DFT results

[LDA] TaPdCu [#187]: volume = 14.0 Å³/atom